Calculated properties

crystal & symmetry & method & result \\
\hline
Sc$_3$S$_4$ & Cmmm & r2SCAN & interband imaginary permittivity ε″ at 3 eV 4.6; interband imaginary permittivity ε″ at 5 eV 7.7 \\
Y$_3$Rh$_4$Zn$_4$ & Immm & r2SCAN & interband imaginary permittivity ε″ at 0.5 eV 69; interband imaginary permittivity ε″ at 0.75 eV 54; interband imaginary permittivity ε″ at 1 eV 43; interband imaginary permittivity ε″ at 1.25 eV 38; interband imaginary permittivity ε″ at 1.5 eV 34; interband imaginary permittivity ε″ at 2 eV 28 \\
SrAu4ZnIn & I-4m2 & r2SCAN & interband imaginary permittivity ε″ at 3 eV 7.7; interband imaginary permittivity ε″ at 5 eV 4.0 \\
hcp zinc & P6$_3$/mmc & r2SCAN & interband imaginary permittivity ε″ at 0.5 eV 0.38; interband imaginary permittivity ε″ at 0.75 eV 3.1; interband imaginary permittivity ε″ at 1 eV 23; interband imaginary permittivity ε″ at 1.25 eV 13; interband imaginary permittivity ε″ at 1.5 eV 22; interband imaginary permittivity ε″ at 2 eV 56 \\
CeMnSi2 & Cmcm & r2SCAN & interband imaginary permittivity ε″ at 3 eV 16; interband imaginary permittivity ε″ at 5 eV 9.9 \\
Y$_4$CTe$_2$S & P2/m & r2SCAN & interband imaginary permittivity ε″ at 3 eV 6.5; interband imaginary permittivity ε″ at 5 eV 9.0 \\
Ca$_2$Ag$_4$Zn$_3$Al & P-4m2 & r2SCAN & interband imaginary permittivity ε″ at 0.5 eV 108; interband imaginary permittivity ε″ at 0.75 eV 55; interband imaginary permittivity ε″ at 1 eV 34; interband imaginary permittivity ε″ at 1.25 eV 27; interband imaginary permittivity ε″ at 1.5 eV 17; interband imaginary permittivity ε″ at 2 eV 7.5 \\
Y$_8$As$_3$NSe$_4$ & R-3m & r2SCAN & interband imaginary permittivity ε″ at 3 eV 4.6; interband imaginary permittivity ε″ at 5 eV 8.2 \\
zinc-blende cobalt mononitride & - & r2SCAN & interband imaginary permittivity ε″ at 3 eV 14; interband imaginary permittivity ε″ at 5 eV 4.2 \\
Sc$_3$Au$_4$Zn$_2$Ga$_2$ & P-3m1 & r2SCAN & interband imaginary permittivity ε″ at 0.5 eV 74; interband imaginary permittivity ε″ at 0.75 eV 50; interband imaginary permittivity ε″ at 1 eV 36; interband imaginary permittivity ε″ at 1.25 eV 32; interband imaginary permittivity ε″ at 1.5 eV 22; interband imaginary permittivity ε″ at 2 eV 16 \\
Ca2Pd5Zn2In & P4/mbm & r2SCAN & interband imaginary permittivity ε″ at 0.5 eV 47; interband imaginary permittivity ε″ at 0.75 eV 34; interband imaginary permittivity ε″ at 1 eV 47; interband imaginary permittivity ε″ at 1.25 eV 34; interband imaginary permittivity ε″ at 1.5 eV 21; interband imaginary permittivity ε″ at 2 eV 11 \\
Sc$_3$Zn$_9$Al$_2$ & Immm & r2SCAN & interband imaginary permittivity ε″ at 3 eV 16; interband imaginary permittivity ε″ at 5 eV 9.1 \\